Computed values

formula	space group	system	theory	result
GaPd₂RhSc₄	R3̄m	(101̄0)-oriented surface, 5.3 Å film	HSE06	computed bandgap 0.00 eV
Co₃FeNi₈	P3̄1m	(101̄0)-oriented surface, 3.7 Å film	PBEsol	avg. NN distance r_NN 2.334 Å; separation of the film's two opposite outermost atomic planes 2.323 Å; shortest nearest-neighbor distance 2.227 Å
chromium dinitride	P6₃/mmc	W-on-Cr substitution (WCr), 1 in 18	PBEsol	computed max. energy gap near E_F 0.755 eV; computed energy gap between occupied and unoccupied states 0.755 eV
Br₅Cs₂MoO	I4mm	(100)-oriented surface, 7.5 Å film	PBEsol	maximum atom-resolved spin moment 0.434 Bohr magnetons